NaPb$_2$S$_3$ in No. 71 was studied in the RPA on the bulk modulus (on PBEsol's orbitals), where its bulk modulus by the RPA equals 49.8 GPa.

Within the RPA on the bulk modulus (on r2SCAN's orbitals), SrInBi2 in P4/mmm is found to have a bulk modulus by the RPA of 42.9 GPa.

Within the RPA on the bulk modulus (on r2SCAN's orbitals), Hf$_4$NbC$_5$ in No. 166 is found to have a bulk modulus by the RPA of 264 GPa.

Within the RPA on the bulk modulus (on r2SCAN's orbitals), Cu$_2$ZnSiTe$_4$ in No. 82 is found to have a bulk modulus by the RPA of 56.7 GPa.